First-principles data

Task: estimate the GGA-PBEsol result for NiIrCo [P3m1] (+4.5% shear strain between [0001] and [11-20]) (remark: doubtful).
Answer: mean nearest-neighbour (NN) spacing 2.430 Å, min. Ni–1NN distance 2.383 Å and longest Ni–X distance (X = first-shell neighbor) 2.641 Å

Q: What does r²SCAN give for ScLa3O6 [Cm] (at the lattice parameters of La3YO6)?
A: The mean nearest-neighbour (NN) spacing is 2.270 Å and the average distance from the Sc site to its 7 nearest neighbors is 2.482 Å.